Ag1 Cu1 In1 Pd3 [P3m1] by PBEsol => formation energy -0.28 eV/atom
ZnGa2Se4 [Ama2], +0.5% biaxial strain in the (001) plane by PBEsol => volume per atom 23.7 Å³/atom
Ba1 K1 Nb1 O6 Zr1 [F-43m], -0.8% biaxial strain in the (001) plane by SCAN => computed band gap 2.88 eV
Co1 Mg1 O2 [P3m1] by PBEsol => maximum atom-resolved spin moment 2.447 Bohr magnetons